Simulation summary

| Compound | System | Method | Remark | E(impurity at interface) − E(impurity in bulk Si) [eV] | Energy of segregation to the interface from within PtSi [eV] | Partitioning energy (bulk PtSi minus bulk Si) [eV] | Schottky barrier height change for electrons relative to the clean interface [eV] |
|---|---|---|---|---|---|---|---|
| (110)-oriented PtSi contact on (111)-oriented silicon, with indium substituted for silicon at the interface | at a coverage of 1.3 × 10¹⁴ atoms cm⁻² | DFT-r2SCAN | an idealized interface; this method failed its lab check | -2.01 | -0.94 | -1.06 | 0.06 |